First-principles data

Within B2GP-PLYP-D3(BJ)//ωB97X-D3(BJ), Mn(OH)(hfac)(g) → Mn(OH)(g) + hfac(g) (hfac: hexafluoroacetylacetonato) (remark: not checked against measurements) is found to have a ΔE_diss(0 K) of 4.89 eV. gaseous FeCl(CO)2 (name: dicarbonylchloroiron) was studied in binary-encounter-Bethe (BEB) theory on G0W0 levels//ωB97X-D3(BJ) (remark: not checked against measurements; a ground state's spin is unsure), where its total electron-impact ionization cross section at 50 eV equals 11.9 Å², its total electron-impact ionization cross section at 70 eV equals 13.0 Å², its total electron-impact ionization cross section at 100 eV equals 13.2 Å², its total electron-impact ionization cross section at 200 eV equals 11.3 Å², its total electron-impact ionization cross section at 500 eV equals 7.16 Å² and its total electron-impact ionization cross section at 1000 eV equals 4.49 Å².